DFT results

CoSi2(111) without adsorbates, its outer trilayer consisting of one Co plane between two Si planes, surface Si atom (bonded to 3 Co and 2 Si, and to Cl and Zr of the adsorbate; 0.1 Å below the adsorbate-free surface's top heavy atom; one of 2 alike) beside reacted ZrCl4 (split into Cl3Zr (on Co and Si) and Cl (on Co and Si)), adsorbed at an areal density of 0.91/nm² | r2SCAN+rVV10 (remark: other products may be lower) | shortest Si–Co bond 2.24 angstrom | longest Si-Co bond distance 2.28 angstrom | shortest Si–Si bond length 2.53 angstrom | d_max(Si–Si) 2.55 angstrom | Si(surface)-Cl(adsorbate) bond distance 2.30 angstrom | Si(surface)-Zr(adsorbate) bond distance 2.82 angstrom